Simulation summary

When In3Te2 [R-3m, #166] is calculated with Meep, on r2SCAN, the wire-grid polarizer extinction ratio at 248 nm is 16.5 dB and the wire-grid polarizer transmittance at 248 nm is 43 %.
We ran Boltzmann equation in r2SCAN on CuCdAlTe3 [Cm, #8] and found that its coherence fraction κC/(κP + κC) at 300 K from r2SCAN BTE calculations is 0.99 %, its ratio of maximum to minimum directional lattice thermal conductivity at 300 K from the Boltzmann transport equation with the r2SCAN functional is 1.27, its minimum over directions of the lattice thermal conductivity κl at 300 K from r2SCAN Boltzmann transport is 4.86 W/m·K, its mean relative phonon linewidth at 300 K (BTE, r2SCAN) is 1.46 % and its κl,avg at T = 300 K (r²SCAN) is 5.36 W/m·K.
We ran r2SCAN meta-GGA on the (102) surface of MnFeAl [P4/nmm] and found that its work function Φ is 4.3 eV.
When RbNaO [P4/nmm] is calculated with the Bethe-Salpeter equation for an X-ray absorption spectrum (on r2SCAN's bands), the BSE absorption cross-section at the first O K-edge peak is 2.03 Mb.